Computed values

scalar-relativistic CCSD(T) gives a single gas-phase pair of neutral He and Ta atoms (lowest potential curve found, separated-atom asymptote set to zero) (remark: not checked against measurements) an interaction energy at a separation of 0.35 Å of 662.7 eV, an interaction energy at a separation of 0.4 Å of 468.4 eV, an interaction energy at a separation of 0.45 Å of 337.9 eV and an interaction energy at a separation of 0.5 Å of 247.9 eV.
scalar-relativistic ωB97M-V predicts that an isolated pair of neutral Au atoms (lowest electronic state found, relative to the separate atoms) (remark: not checked against measurements) has an interaction energy at a separation of 1 Å of 361.0 eV, an interaction energy at a separation of 1.1 Å of 231.7 eV, an interaction energy at a separation of 1.2 Å of 150.0 eV, an interaction energy at a separation of 1.3 Å of 97.93 eV, an interaction energy at a separation of 1.4 Å of 63.18 eV and an interaction energy at a separation of 1.5 Å of 40.47 eV.
scalar-relativistic ωB97M-V gives an isolated pair of neutral Ne and Ir atoms (lowest electronic state found, relative to the separate atoms) (remark: not checked against measurements; lacks spin-orbit coupling, which matters here) an interaction energy at a separation of 0.9 Å of 133.3 eV, an interaction energy at a separation of 1 Å of 84.02 eV, an interaction energy at a separation of 1.1 Å of 52.78 eV, an interaction energy at a separation of 1.2 Å of 33.02 eV, an interaction energy at a separation of 1.3 Å of 20.69 eV and an interaction energy at a separation of 1.4 Å of 13.12 eV.
scalar-relativistic MP2 predicts that a single gas-phase pair of neutral Hg and Tl atoms (lowest potential curve found, separated-atom asymptote set to zero) (remark: not checked against measurements; lacks spin-orbit coupling, which matters here) has an interaction energy at a separation of 2 Å of 5.497 eV, an interaction energy at a separation of 2.2 Å of 2.010 eV, an interaction energy at a separation of 2.4 Å of 0.553 eV, an interaction energy at a separation of 2.6 Å of -0.028 eV and an interaction energy at a separation of 2.8 Å of -0.233 eV.